First-principles data

InGaZnO<sub>4</sub> in the amorphous state, Ga atom (bonded to 4 O; 3.54 Å from the defect) at an O vacancy holding two H (charge +2; as one H on metal and a hydroxyl; the missing O was bonded to 2 Ga and 1 Zn; nearest metals Ga at 1.8 Å, Ga at 1.9 Å, Zn at 2.5 Å, Zn at 3.9 Å and Ga at 3.9 Å); HSE06 on r2SCAN geometries (remark: such values missed their lab check; a learned potential made the glass); ⁷¹Ga QCC (C_Q): -8.9 MHz